Computed values

r²SCAN+rVV10 run on bare Ru(0001), reaction Co(CO)3(NO) → Co(CO)2(NO)* + CO* at a full inhibitor layer of (dimethylamino)trimethylsilane (bound by SiMe3(NMe2) → SiC5H14N* + ½ H2; 1.9 per nm²), less one molecule per cell,, 1.57 nm² cell (remark: an unconfirmed saddle) finished: reacting Co-C distance at the transition state = 2.19 Å, reacting Co-Ru distance at the transition state = 2.48 Å, reacting C-Ru distance at the transition state = 1.91 Å